* AlB2-type yttrium diboride (space group P6/mmm, hexagonal), Nb atom occupying an Y lattice site, 1/18 substitution: HSE (remark: doubtful: it includes the strain energy of another functional's geometry) substitution energy -0.73 eV
* LaRhGe2 (space group Cmcm): r²SCAN lattice constant a 4.400 Å, lattice constant b 17.28 Å, lattice constant c 4.351 Å, density 7.769 g/cm³, mean distance to the nearest neighbour 2.646 Å, shortest distance between two atoms 2.413 Å
* rock-salt MgSe (space group Fm-3m), P substituting for Mg, 1 in 16: r²SCAN substitution energy 4.90 eV
* Zn4SSePo2 (space group I-42m): GGA-PBEsol shear modulus (Hill average) 22.54 GPa, Young's modulus (Hill average) 59.35 GPa, elastic constant C11 74.20 GPa, elastic constant C12 44.98 GPa, elastic constant C13 43.71 GPa, elastic constant C33 72.56 GPa
* GaSbSn2 (110) surface (space group I-42d, tetragonal), d_slab = 11.2 Å: vdW-DF-cx work function 4.30 eV
* CuRh5 (110) surface (space group C2/m, monoclinic), d_slab = 10.2 Å: vdW-DF3-opt2 (remark: doubtful: it includes the strain energy of another functional's geometry) surface energy 2.78 J/m²
* Ti2Pd3 (space group Cmcm), (110) surface, 8.9 Å film: GGA-PBEsol density of states within about 0.2 eV of the Fermi level 0.942 states/eV per atom
* fluorite-type PtSn2, Ni atom occupying a Pt lattice site, 1/8 substitution: BEEF-vdW density of states within about 0.4 eV of the Fermi level 0.414 states/eV per atom
* At2Pb (space group P63mc, hexagonal), 2D slab, layer count 1: mBEEF mean electron mass 0.22 electron masses
* S2Se2SnTi (110) surface (space group Imm2, orthorhombic), d_slab = 5.1 Å: r²SCAN mean distance to the nearest neighbour 2.400 Å, distance between the film's outermost nuclei 4.227 Å, shortest distance between two atoms 2.315 Å
* CdS2Sn (space group P4/mmm, tetragonal), In atom occupying a Sn lattice site, 1/8 substitution: vdW-DF-C09 density of states within about 0.4 eV of the Fermi level 0.172 states/eV per atom
* Ag3AsO8PSc (space group Cm, monoclinic): HSE mean distance from P to its 4 nearest neighbours 1.538 Å
* V4Cr (space group R-3m), (10-11) surface, 13.8 Å film: LDA (remark: doubtful: it includes the strain energy of another functional's geometry) surface energy 3.20 J/m²
* InGaNAs (space group P3m1), Cd substituting for In, 1 in 9: r²SCAN lattice constant a 3.751 Å, lattice constant c 6.233 Å, mean distance from the doped site to its 3 nearest neighbours 2.355 Å, change in volume per atom 0.170 %
* Cu2SnBr6, sheet: HSE electron affinity 5.21 eV
* WMoAl2N4 (space group P3m1): r²SCAN lattice constant a 3.025 Å, lattice constant c 11.23 Å